First-principles data

Pb$_8$Zr$_5$Ti$_3$O$_{24}$ (Pm, monoclinic) by HSE06 → theoretical bandgap 3.61 eV
Sc$_2$Hf$_5$NbN$_8$ (P4/mmm, tetragonal) by r2SCAN → theoretical bandgap 0.00 eV